Within RPBE, cubic gold dialuminide in Fm-3m (fluorite-type structure) is found to have a lattice constant a of 6.097 angstrom. In experiments on it, a = 6.01 Å (fluorite type).
Within DFT (PBEsol), Al<sub>0.67</sub>Sc<sub>0.33</sub>N (wurtzite), La content 2.08% of cation sites (stress-free, one quasi-random Al31Sc16LaN48 cell) (remark: not checked against measurements) is found to have an a of 3.285 angstrom and a unit-cell dimension along the c axis of 4.994 angstrom.